DFT results

pristine α-Al₂O₃(0001), ordered monolayer of the carboxylic acid C13H26O2 (R-COOH → RCOO* + H*, R = dodecyl, H* on a surface anion), 5.11 molecules per square nanometre, with 1 in the computational cell
functional: rev-vdW-DF2
remark: this kind of calculation missed its lab check; such tilts were far too large
chain tilt angle from the surface normal: 31 deg

reaction of adsorbed TiI₄ with adsorbed AlH₂ to give adsorbed AlH₂I and adsorbed TiI₃ on Al-terminated γ-TiAl(110)
functional: RPBE//rev-vdW-DF2
remark: may include the slab's own magnetism; an adsorbed state has a lower form, perhaps behind a barrier; the path may rise further; only an estimate, as no saddle converged
activation barrier with respect to the separately adsorbed reactants: 0.06 eV

ZrBi2 in Pnnm, r2SCAN structure, axes c < a < b
functional: HSE06 + Boltzmann transport with a constant relaxation time
remark: the same calculation in r2SCAN missed its lab check on Hall coefficients for a constant mean free path; without dispersion, so weakly bound layers or chains may lie too far apart; the mean Hall coefficient's sign depends on the scattering that is assumed; so anisotropic that a polycrystal's value can lie far from the mean
ordinary RH (B ∥ a, B → 0, 295 K): -5.66 ×10⁻¹⁰ m³/C
low-field Hall coefficient R0 for H ∥ b at T = 295 K: -18.5 ×10⁻¹⁰ m³/C
ordinary Hall coefficient R0 in the low-field limit (T = 295 K, H ∥ c, negative for electrons): -27.6 ×10⁻¹⁰ m³/C
low-field ordinary Hall constant at 295 K, averaged over field directions (positive if hole-like): -17.2 ×10⁻¹⁰ m³/C

polar orthorhombic (Pca21) ZrO2 with Gd on 3.12% of the cation sites and Nb on 3.12% of the cation sites, stress-free, one quasi-random Zr30GdNbO64 cell, single domain, axis 1 the long one and 3 along the polarization as counted from fluorite
functional: DFT-HSE06
remark: not checked against measurements
piezoelectric tensor component d33: -1.7 pm/V
piezoelectric tensor component d31: -5.5 pm/V
piezoelectric tensor component d32: -2.5 pm/V
piezoelectric tensor component d15: -4.5 pm/V
piezoelectric tensor component d24: 7.8 pm/V
effective thin-film piezoelectric constant d33,f, clamped in plane, along c: -3.88 pm/V

trigonal intermetallic Ni₂Ga₃ in P-3m1, trigonal, orientation-averaged, single crystal, diffuse surface scattering (p = 0)
functional: PBEsol + a Boltzmann size-effect model
remark: not checked against measurements; its bulk resistivity comes from a calculation that missed its lab check
thin-film resistivity at 295 K and 5 nm thickness: 19.8 μΩ·cm
thin-film resistivity at 295 K and 10 nm thickness: 13.9 μΩ·cm
thin-film resistivity at 295 K and 20 nm thickness: 10.7 μΩ·cm
thin-film resistivity at 295 K and 50 nm thickness: 8.59 μΩ·cm

H2O adsorbed on fluorinated monoclinic ZrO2(001), with 7.5 bridging F per nm², coverage 0.93 per nm², intact
functional: r2SCAN+rVV10
remark: not checked against measurements
E_slab+ads − E_slab − E_ads,free: -1.25 eV

bare Ge(100) in the p(2×2) buckled-dimer reconstruction, Cl atom (in Cl3Hf; bonded to Hf; Cl-Hf 2.30 Å) of the adsorbed product of the step HfCl4 → HfCl3* + Cl*, 0.78 nm⁻² coverage
functional: r2SCAN ΔSCF on r2SCAN+rVV10 geometries
remark: not checked against measurements; the product may have lower forms
Cl 2p3/2 initial-state shift vs. Hf-bound Cl in HfCl₄(g): 0.13 eV

cubic nickel monoaluminide in Pm-3m, cubic, random distribution of interstitial hydrogen, c = 11.8/100 per lattice site, no phonons, direction-averaged
functional: PBEsol + Kubo-Greenwood
remark: not checked against measurements
residual (zero-temperature) resistivity: 15.3 μΩ·cm
ρ_res/c (c = defect concentration): 1.3 μΩ cm per % of sites

clean AlAs(110), gain peak (mostly the antisymmetric deformation of CH3 bonded to C) in the infrared difference spectrum (after less before, reacting groups only, field normal to the surface, 20 cm-1 line width) of the step AsH2C(CH3)3(g) → AsHC(CH3)3* + H* (at two bonded surface atoms (bare Al and bare As)), 1.4 nm² per periodic cell
functional: r2SCAN+rVV10
remark: not checked against measurements; the product may have lower forms
height-matched single-line IR intensity gained per simulation cell: 4.0 km/mol

5-layer MoS₂ van der Waals homostructure with an AbA/BcB/CaC/AbA/BcB stacking pattern, stacking listed bottom to top, anions in uppercase
functional: rev-vdW-DF2
remark: not checked against measurements
avg. ESP at layer 2 atoms minus avg. ESP at layer 1 atoms (bottom-up numbering): -52.8 mV
avg. ESP at layer 3 atoms minus avg. ESP at layer 2 atoms (bottom-up numbering): -63.0 mV
avg. ESP at layer 4 atoms minus avg. ESP at layer 3 atoms (bottom-up numbering): -63.2 mV
avg. ESP at layer 5 atoms minus avg. ESP at layer 4 atoms (bottom-up numbering): -71.2 mV

wz-ZnO with a cation-site Mg concentration of 16.7%, film orientation (0001), -2% biaxial strain, single quasi-random Zn₄₀Mg₈O₄₈ supercell, mono-domain
functional: DFT (LDA)
remark: not checked against measurements
e33: 1.12 C m⁻²
e31: -0.79 C m⁻²
e15: -0.61 C m⁻²
clamped-film piezoelectric coefficient e31,f: -1.33 C m⁻²

antipolar o-HfO₂ (Pbca) doped with 6.25 cat.% Al and with F on 3.12% of the anion sites, fully relaxed Hf₃₀Al₂O₆₂F₂ supercell, one special quasi-random structure
functional: r2SCAN+rVV10
effective coordination number of aluminum: 5.8
average length of bonds to Al: 1.958 angstrom
effective coordination number of hafnium: 6.8
average length of bonds to Hf: 2.129 angstrom
effective coordination number of oxygen: 3.4
average length of bonds to O: 2.117 angstrom

silicon, Liᵢ-Zn_Si pair, lowest-energy configuration for each charge state
functional: DFT-HSE06
relaxation volume in charge state 0: 8.3 Å^3
lowest (most negative or least positive) strain derivative of the formation energy among defect orientations, (001) biaxial tension, q = 0: -71 meV/%
(dE_f/dε_∥)_max over orientations, (001) biaxial strain, tension positive, q = 0: -60 meV/%
minimum ∂E_form/∂ε over orientations, uniaxial tension along [110] with lateral relaxation, charge state 0: -59 meV/%
dE_f/dε for uniaxial stress ∥ [110] (ε > 0 in tension, q = 0, max. over orientations): 3 meV/%

OH-terminated amorphous HfO₂ (6.7 OH nm⁻²), reaction Hf(NMe2)4 → HfC8H24N4(H)* (in which the surface's O-H bond parts, with what it took from the surface in brackets; Hf(NMe2)4 = tetrakis(dimethylamido)hafnium) at a full inhibitor layer of chlorotrimethylsilane (bound by SiMe3Cl + H* → SiC3H9* + HCl; 2.5 per nm²), less one molecule per cell,, A = 1.19 nm², P = 10 Pa
functional: transition-state theory on HSE06-D3(BJ)//r2SCAN+rVV10
remark: not checked against measurements; one patch of a glass that a learned potential made; with estimated vibrations
log10(k/s⁻¹) from the adsorbed state at 250 °C: 7.1

amorphous InZnO_x (In/Zn = 1/3), Zn atom (neighbours O at 1.87, 1.87 and 1.89 Å; nearest metal Zn at 3.10 Å; 2.71 Å from the defect) at an O vacancy (charge +2; the missing O was bonded to 1 In and 3 Zn; nearest metals Zn at 2.0 Å, Zn at 2.3 Å, In at 2.6 Å, Zn at 2.7 Å and Zn at 3.3 Å)
functional: r2SCAN ΔSCF
remark: not checked against measurements; a learned potential made the glass; without the cell's charged background, about 0.2 eV higher per unit of positive charge
zinc 2p core-level binding energy minus its mean value in the film without defects: 0.28 eV

amorphous LaAlO3, reaction La-O + HF → La-F + H-O of one molecule with one La-O bond, at one 2.5 Å bond picked as typical, with the attacked La bonded to 6 O, and the leaving O to 1 Al and 3 La at angles of 94°, 98° and 141° to the bond
functional: r2SCAN on r2SCAN+rVV10 geometries
remark: the same calculation in r2SCAN+rVV10 missed its lab check on reaction energies; a learned potential made the glass; other bonds change too; the search is unsure in glasses with a metal; the molecule falls apart with no barrier
product-state energy with the free molecule plus empty glass as the zero of energy (negative = more stable): -1.05 eV